crystal	case	method	remark	diagonal component of the surface stress tensor along the 5.34 Å cell edge (tension positive) [N/m]	tension-positive surface stress at right angles to the cell's 5.34 Å side [N/m]	magnitude of the surface shear stress along the 5.34 Å cell edge [N/m]
freestanding anatase-phase (I41/amd) TiO2 nanosheet with (112) faces and 6 cation layers	substitutional NH on O sites, 1 per side per 29 Å² cell	r2SCAN+rVV10	not checked against measurements	-1.40	-0.82	0.00